First-principles data

gas-phase dissociative electron attachment e⁻ + ZnMe(vinyl) → ZnMe + C2H3⁻ / PBE0-D3(BJ)//ωB97X-D3(BJ) (remark: not checked against measurements) / thermochemical reaction threshold ΔE(0 K) 2.82 eV
gas-phase dissociative electron attachment e⁻ + GaMe2(SiH3) → GaMe2 + SiH3⁻ / r2SCAN-D4//ωB97X-D3(BJ) (remark: not checked against measurements) / thermochemical reaction threshold ΔE(0 K) 1.51 eV
SiClBr2 + F⁻ channel of DEA to gaseous SiFClBr2 / B2GP-PLYP-D3(BJ)//ωB97X-D3(BJ) (remark: not checked against measurements) / thermochemical reaction threshold ΔE(0 K) 3.03 eV
gas-phase ion-pair formation e⁻ + CH2(SiMe3)2 → CH2SiMe3⁻ + SiMe3⁺ + e⁻, parent molecule: bis(trimethylsilyl)methane / B2GP-PLYP-D3(BJ)//ωB97X-D3(BJ) (remark: not checked against measurements) / thermochemical reaction threshold ΔE(0 K) 9.27 eV
dissociative ionization of gaseous PCl5 into PCl4 + Cl⁺ + 2 e⁻ by electron impact / PBE0-D3(BJ)//ωB97X-D3(BJ) (remark: not checked against measurements) / thermochemical reaction threshold ΔE(0 K) 15.26 eV
gas-phase EI fragmentation CHFBr2 + e⁻ → [CHBr2]⁺ + F + 2e⁻ / CCSD(T)//ωB97X-D3(BJ) / thermochemical reaction threshold ΔE(0 K) 12.64 eV
gas-phase dissociative ionization e⁻ + SbH2(NMe2) → SbH(NMe2) + H⁺ + 2 e⁻ / B2GP-PLYP-D3(BJ)//ωB97X-D3(BJ) (remark: not checked against measurements) / thermochemical reaction threshold ΔE(0 K) 16.13 eV
gas-phase dissociative ionization e⁻ + ZrMeF → ZrMe⁺ + F + 2 e⁻ / B2GP-PLYP-D3(BJ)//ωB97X-D3(BJ) (remark: not checked against measurements; a ground state's spin is unsure) / thermochemical reaction threshold ΔE(0 K) 12.81 eV